First-principles data

When Bi₂RbIF₆ [C2] is calculated with r2SCAN+rVV10, the formation energy is -2.46 eV per atom.